r2SCAN+rVV10 gives the band of the antisymmetric Si-C stretch of CH3 bonded to Si (mixed with the rock of CH3 bonded to Si; motion of the slab's own bonds; 2 modes per cell) at the reacting site after the step O-H* + SiMe3Cl → O-SiMe3* + HCl on amorphous SiO2 surface carrying 4.1 × 10¹⁴ OH/cm² (1.5 nm² per periodic cell) (remark: one small patch, and a learned potential made the glass; the product may have lower forms) an average interatomic distance in the bonds that stretch of 1.863 Å and a Cartesian IFC between the bonded atoms in the bond direction of 15.1 eV/Å².

HISS gives selenium incorporated on the oxygen sublattice in monoclinic gallium oxide (O site with 3 Ga ligands, mean bond length 1.91 Å, net spin moment 0 μB when the charge is +2 and 1 μB when it is +1) (remark: a lower electronic state was found; one charge is never the lowest (negative U); such values missed their lab check) a vertical emission energy for radiative electron capture at charge state +2 of 0.29 eV.

r2SCAN+rVV10 gives an F atom (in C5HF6O2; bonded to C; one of 6 alike) of reacted hexafluoroacetylacetone (enol) (split into C5HF6O2 (on N and Si) and H (on N)) on bare (0001) face of beta-Si3N4 (surface coverage 0.67 nm⁻²) (remark: the surface is metastable, as it has a lower form; other products may be lower) a r(F-C) of 1.34 Å and a height relative to the topmost heavy atom of the surface before adsorption of 2.0 Å.

transition-state theory on RPBE//r2SCAN+rVV10 gives the etch step *RuO2 + *Cl → RuO2Cl(g) (the Ru is an adatom, and takes Cl from the terrace) on Ru(10-10) + 6.5 Cl nm⁻² (terrace) (0.92 nm² slab cell) (remark: not checked against measurements; its electronic state is in doubt; r2SCAN+rVV10's magnetism here may be an artefact; the products lie above the transition state) a log10 of the barrier-crossing rate constant in s⁻¹ at 25 °C of 9.0, a log10 of the barrier-crossing rate constant in s⁻¹ at 250 °C of 10.6 and a log10 of the barrier-crossing rate constant in s⁻¹ at 600 °C of 11.4.

HSE06-D3(BJ) on r2SCAN+rVV10 geometries predicts that a bilayer of PtSSe (Se-Pt-S from the bottom) on PtSe2 midway between AbC AcB and AbC BaC stacking (sites lettered from the bottom, anions in capitals, strained to a common lattice) (remark: not checked against measurements; sensitive to the layer spacing, which this method didn't relax) has a total energy relative to the AbC AcB stacking of 41.03 meV per unit cell.

r2SCAN+rVV10 gives a bilayer of α-In2Se3-type Al2Se3 (fourfold side down) in AbBcA BaAcB stacking (stacking notation starts at the bottom, capitals mark anions) (remark: not checked against measurements; rough, as the gap is nearly or fully closed) a computed energy gap of 0.14 eV.

r2SCAN+rVV10 predicts that the reaction H2O(g) → OH* + H* (dissociative adsorption; OH goes to the Ga atom and H to the As atom) at two bonded surface atoms (bare Ga and bare As) on clean GaAs(110) (1.35 nm² cell) (remark: this method missed its lab check on barriers) has an activation barrier from the adsorbed state of 1.53 eV, an apparent activation energy (TS relative to the separated reactants) of 0.56 eV and an Ea,rev of 0.62 eV.

r2SCAN+rVV10 gives the band of the symmetric As-H stretch of AsH2 bonded to Ge (mixed with the Si-H stretch of SiH bonded to three Si; one mode per cell) at the reacting site after the step AsH3(g) → AsH2* + H* (at two bonded surface atoms (bare Ge and bare Ge)) on Si(110) with adsorbed H covering the rest of the surface (1.3 nm² per periodic cell) (remark: the product may have lower forms) a harmonic wavenumber of 2163 cm⁻¹, an anharmonic wavenumber estimated from a Morse potential of 2085 cm⁻¹ and a harmonic frequency with H replaced by D of 1540 cm⁻¹.

PBEsol predicts that Mn_4 cluster on the clean MgO(100) surface (lowest-energy isomer identified, without surface reaction) (remark: the same calculation in r2SCAN+rVV10 missed its lab check) has a −E_form per atom of the adsorbed cluster, relative to isolated adatoms (positive = stable) of 1.05 eV, a single-atom removal energy, referenced to an isolated adatom on the surface of 1.99 eV, a cohesive energy per atom of the adsorbed cluster, including its bonding to the surface, vs. free atoms (positive = bound) of 2.11 eV and an E_frag (2 + 2 atoms, fragments adsorbed) of 2.63 eV.

r2SCAN+rVV10 predicts that single Zr atom on freestanding 1T-ZrS2 monolayer with one S vacancy in the top S layer (at the site where it settles coming from above, 47 atoms per repeat unit of the sheet) has a highest occupied eigenvalue aligned to the electrostatic vacuum potential on the atom's side of -4.97 eV and an energy of the lowest unoccupied state referenced to the atom-side vacuum level of -4.61 eV.

r2SCAN predicts that an O atom (bonded to 2 In and 1 Ga; 3.79 Å from the defect) at an O vacancy with one H 3.7 Å away (charge +1; as H on metal; the missing O was bonded to 3 In and 1 Zn; the metals nearest to the vacant site are Zn at 1.6 Å, In at 2.1 Å, In at 2.6 Å, Zn at 3.0 Å and In at 3.0 Å) in amorphous In-Ga-Zn oxide (In:Ga:Zn = 5:1:3) (remark: not checked against measurements; a learned potential made the glass; without the cell's charged background, about 0.2 eV higher per unit of positive charge; with the core hole its sign may differ) has an O 1s XPS binding energy shift (initial-state approximation) referenced to the mean of all O sites in the defect-free film of -0.15 eV and an initial-state oxygen 1s core-electron binding energy minus that of the same atom without the defect of 0.09 eV.

r2SCAN with HSE06 band edges gives Sc on Zn's site in Zn2SnO4 in P4122 (on the 4a site with 6 O neighbours at a mean 2.13 Å, in the growth that favours it most, with chemical potentials relative to the elements of -5.45 eV for Sc and -0.48 eV for Zn) (remark: not checked against measurements) an E_form at the VBM (q = +1) of -2.65 eV and a defect formation energy with EF halfway between the VBM and CBM of -1.02 eV.

DD-PBE0 on HSE06 geometries predicts that copper at an interstitial site paired with carbon incorporated on the oxygen sublattice in α-alumina in R-3c (charge 0, spin 1/2, about C1 symmetry, nucleus: O with 4 Al at 1.85 to 2.10 Å and 1 Cu at 2.10 Å, 2.1 Å from the atom with the most spin) has a ¹⁷O Fermi contact term of -22.0 MHz, an axial component of the ¹⁷O hyperfine tensor, (A∥ − A_iso)/2 of -5.91 MHz, a ¹⁷O quadrupole coupling constant of 1.70 MHz and a Voronoi spin population of the atom of 0.030 electrons.

G0W0@ωB97X-D3(BJ)//ωB97X-D3(BJ) predicts that gaseous Ti(vinyl)(OMe)3 (name: trimethoxo(vinyl)titanium) (remark: not checked against measurements) has a BE of occupied level 7 (levels counted from the highest, degeneracies grouped) of 14.9 eV, a BE of occupied level 8 (levels counted from the highest, degeneracies grouped) of 15.2 eV, a BE of occupied level 9 (levels counted from the highest, degeneracies grouped) of 15.4 eV, a BE of occupied level 10 (levels counted from the highest, degeneracies grouped) of 15.4 eV, a BE of occupied level 11 (levels counted from the highest, degeneracies grouped) of 15.6 eV and a BE of occupied level 12 (levels counted from the highest, degeneracies grouped) of 18.0 eV.

rev-vdW-DF2 gives the band of the symmetric Mo-Si stretch of SiH bonded to four Mo (one mode per cell) at the reacting site before the step SiH2* → SiH* + H* (earlier: SiH4 dissociates at its bond to H, then the fragment gives H to the face) on adsorbate-free Mo(110) (1.1 nm² per periodic cell) an average interatomic distance in the bonds that stretch of 2.610 Å.

rev-vdW-DF2 predicts that CH3OH* decomposition to CH3O* and H* on the (211) face of rhodium carrying 1.7 acetylacetonate groups per square nanometer (1.78 nm² cell, acac: acetylacetonate) (remark: not checked against measurements) has a ΔrE for separately adsorbed species of -0.27 eV.

spin-polarized r2SCAN+rVV10 on geometries relaxed without spin predicts that a ferroelectric o-phase (Pca21) Hf0.5Zr0.5O2 (001) layer between two grounded Ti-terminated TiN (111) contacts (8 cation planes thick, ordered alloy, rock-salt TiN strained to fit the film, abrupt single-domain model, polarization counted from cubic fluorite, with 1 O removed for each outermost cation at its top interface, polarized away from the top interface) (remark: the same calculation in HSE06 missed its lab check; the film became distorted at an interface) has an n-type Schottky barrier with polarisation pointing towards the interface of 0.41 eV.

RPBE-D3//r2SCAN+rVV10 predicts that Si2Cl6 adsorbed on an amorphous HfO2 surface carrying 6.7 F per nm² (coverage 0.84 per nm², reacted: split into Si2FCl5 (with F from the surface, on Hf) and Cl (on Hf), 1 Si-Cl bond opened) (remark: not checked against measurements; one small patch, and a learned potential made the glass; the surface is metastable, as it has a lower form; other products may be lower) has a reactive adsorption energy E_ads vs. gas-phase adsorbate (more negative = stronger binding) of -0.84 eV.

r2SCAN gives O-vacancy defect near the interface between Al2SiO5 and GaN(0001) (2.4 Å into the amorphous Al2SiO5 from interface 1, the Ga face, (0001), of GaN against Al2SiO5, total charge 0, reaction: Si-Si + H2 → Si-H + H-Si) (remark: one path at one site in one model; the reactants have a lower arrangement; only H's modes are counted; not checked against measurements) a zero-point energy correction to the forward activation energy, with hydrogen of -0.117 eV, a ΔZPE of the forward barrier for D of -0.083 eV, a zero-point contribution to the barrier of the back reaction with hydrogen of -0.167 eV, a zero-point energy correction to the reverse barrier for deuterium of -0.118 eV, a zero-point vibrational energy (ZPVE) correction to the energy of reaction, with H of 0.050 eV and a ZPE correction to ΔE_rxn with D in place of H of 0.036 eV.

r2SCAN gives an O atom (bonded to 2 In and 2 Ga; to 2 In and 1 Ga without the defect; 3.39 Å from the defect) at an O vacancy (charge +2; the missing O was bonded to 1 In and 2 Ga; nearest metals Ga at 1.8 Å, In at 1.9 Å, Ga at 2.9 Å, Ga at 3.2 Å and In at 3.7 Å) in amorphous ternary oxide containing indium and gallium in a mole ratio of 1 to 1 (remark: not checked against measurements; a learned potential made the glass; without the cell's charged background, about 0.2 eV higher per unit of positive charge; with the core hole its sign may differ) an O 1s XPS binding energy shift (initial-state approximation) referenced to the mean of all O sites in the defect-free film of 0.57 eV and an initial-state oxygen 1s core-electron binding energy minus that of the same atom without the defect of 0.57 eV.

r2SCAN+rVV10 predicts that the reaction Si-O + HCl → Si-Cl + H-O of one molecule with one Si-O bond in vitreous Si4O5N2 (pristine network, a typical 1.61 Å bond with the attacked Si bound to 2 O and 2 N and the departing O bound to 2 Si at 167° to the bond) (remark: a learned potential made the glass) has a net Bader charge of the silicon atom under attack of 3.19 e and an atoms-in-molecules (AIM) net charge of the leaving oxygen of -1.66 e.

LAK on r2SCAN geometries gives an O atom (bonded to 2 In and 2 Zn at 1.95 to 2.21 Å) in amorphous In-Ga-Zn-O (In:Ga:Zn = 2:3:1) (undefected host, quenched structure no. 3) (remark: such values missed their lab check; a learned potential made the glass; the sign means little, as η is near 1) a ¹⁷O C_Q of -1.86 MHz.

r2SCAN+rVV10 gives a surface Zn atom (bonded to 3 S, and to O of the adsorbate; 0.3 Å below the adsorbate-free surface's top heavy atom) beside intact adsorbed acetylacetone (enol) on bare zinc-blende ZnS(110) (surface coverage 0.82 nm⁻²) a shortest Zn–S bond of 2.29 Å, a length of the longest zinc–sulfur bond of 2.31 Å and a distance from surface Zn to the bonded O atom of the adsorbate of 2.13 Å.

B3LYP-D4/C-PCM predicts that InCl2(H2O)–NHIn(OH)2(H2O) in aqueous solution (starting species, no attack yet on the dash-marked bond) has an internuclear distance of the scissile In–N bond to the leaving group of 2.165 Å.

rev-vdW-DF2 predicts that an ordered monolayer of the alcohol C18H38O (R-OH → RO* + ½ H2, R = octadecyl) on bare Ta(110) substrate (4.35 molecules/nm², 1 per cell) (remark: this kind of calculation missed its lab check; such tilts were far too large) has a chain tilt angle from the surface normal of 37 degrees.

ωB97M-V/SMD//B3LYP-D4 gives the aqueous oxidation of the Si-Si bond of SiH(SiH3)2-SiH3 (a cluster model of silicon) by H2O2 (1 further explicit water, etchant at 1 mol/L, multistep oxidation) (remark: this method missed its lab check) a Gibbs free energy of association of the separated reactants into the reactant complex at 25 °C of 28.0 kJ/mol, a ΔG_TS1 relative to the sum of the isolated reactants (Si–O bond making, T = 25 °C) of 138.9 kJ/mol, a Gibbs energy change on forming the intermediate (bond not yet broken) from the isolated reactants at 25 °C of 133.5 kJ/mol, a relative Gibbs energy of TS2 at 25 °C (forming Si–O, breaking Si–Si and O–O, separated reactants = 0) of 134.2 kJ/mol and a ΔG of the product complex vs. separated reactants (25 °C) of -456.2 kJ/mol.

HSE06 ΔSCF on r2SCAN geometries predicts that an O atom (neighbours In at 2.09 Å (which has 6 O), In at 2.10 Å (5 O), In at 2.11 Å (6 O)) in amorphous In-Ga-Zn-O (In:Ga:Zn = 4:1:1) (undefected host, quenched structure no. 5) (remark: not checked against measurements; a learned potential made the glass) has a ΔEB(O 1s) with respect to the pristine-film O average of -0.42 eV.

r2SCAN+rVV10 predicts that the removal of one surface atom as GeHCl2(g) on (2×1)-reconstructed Ge(100) carrying one H on every dimer atom and 3.1 adsorbed HCl/nm² (1.28 nm² slab cell) (remark: not checked against measurements; a rebuilt layer, which a real surface needn't reach; an upper bound) has a removal energy at the easiest site found, with any ligands taken from the surface of 2.70 eV.

HSE06 predicts that an O vacancy near the interface of amorphous Al2O3 on the (001) surface of bixbyite In2O3 (within a-Al2O3, 4.1 Å beyond interface 2, first shell of 3 Al) (remark: one site in one model; this method missed its lab check) has an isotropic 27Al hyperfine splitting constant of the atom bearing the most spin density, in the +1 charge state of 460.5 MHz.

r2SCAN+rVV10//rev-vdW-DF2 predicts that the reaction AlH3(N(CH3)3)* → AlH2(N(CH3)3)* + H* on Al-terminated Al3Ta(110) precovered with 17.9 Ta per nm² (slab cell with a surface area of 1.4 nm²) (remark: the same calculation in rev-vdW-DF2 missed its lab check on clean surfaces' barriers; no saddle, as the path falls straight to the products) has a top of the proposed energy profile, with the gas-phase reactant as the zero of energy of -4.64 eV.

PBEsol on r2SCAN geometries predicts that an Hf atom occupying an Zr site in amorphous Cu50Zr50 (mean value over the sites sampled) (remark: not checked against measurements; a learned potential made the glass; only 1 site gave a value) has an E_sub (vs. bulk Hf and bulk Zr) of 0.01 eV.

r2SCAN with HSE06 band edges predicts that silicon at an interstitial site in orthorhombic ordered Mg0.5Zn0.5O in Pmc21 (ordered alloy) (remark: a lower state may be missing; a further charge may be stable) has a most positive thermodynamically stable charge state of 4 e and a q_min (lowest stable charge state) of 1 e.